When thermal ALD of IrSi on Si-terminated IrSi(011) (b < a < c setting) using Ir(acac)3 followed by Si2H6 (doses: 10 Pa for 2 s then 100 Pa for 10 s, with 5 s purges, acac: acetylacetonate) is calculated with a mean-field microkinetic model on optB88-vdW//rev-vdW-DF2 (worse than guessing on published processes) (remark: this model missed its lab check; growth from the precursor alone may be false; the model has no sink for the precursor's carbon, so any that stays limits growth; no growth of IrSi, with solid SiO2 favoured; that may be false, as this functional puts deposition too far uphill; not yet steady), the net GPC (Ir, 100 °C) is 0.00 atoms/nm², the net GPC (Si, 100 °C) is 0.00 atoms/nm², the net GPC (Ir, 200 °C) is 0.00 atoms/nm² and the net GPC (Si, 200 °C) is 0.00 atoms/nm².
When three-step thermal ALD of Ir on the Ir(111) surface with sequential IrCl(CO)3, O2 and CH3OH exposures (doses: 10 Pa for 2 s then 100 Pa for 10 s then 100 Pa for 10 s, with 5 s purges) is calculated with a mean-field microkinetic model on rev-vdW-DF2 (worse than guessing on published processes) (remark: this model missed its lab check; the model has no sink for the precursor's carbon, so any that stays limits growth; by-products leave only because the model's crowding weakens their binding; unlimited, CVD-like growth from an endless supply of gas, with solid C favoured; the outcome rests on a by-product's vapour pressure, which is very unsure), the net GPC (Ir, 400 °C) is 1000 atoms/nm².